First-principles data

crystal & case & functional & remark & result \\
\hline
otherwise H-saturated Si(110) surface & band of the Si-H stretch of SiH bonded to three Si (2 modes per cell) at the reacting site before the step SiH2Cl2(g) → SiH2Cl* + Cl* (at two bonded surface atoms (bare Ge and bare Ge)), 1.3 nm² cell & PBEsol & not checked against measurements; rough, from few k-points & infrared intensity per cell, sum of the two in-plane polarizations 150 km/mol \\
amorphous SiO$_{2}$ surface with 4.1 OH groups per nm² & band of the Si-O stretch of O bonded to Hf and Si (mixed with the motion of the slab's own bonds; Hf-O stretch of O bonded to Hf and Si; one mode per cell) at the reacting site after the step O-H* + HfCl4 → O-HfCl3* + HCl, 1.5 nm² cell & PBEsol & not checked against measurements; one small patch, and a learned potential made the glass; the product may have lower forms & infrared band strength per cell for out-of-plane polarisation 290 km/mol \\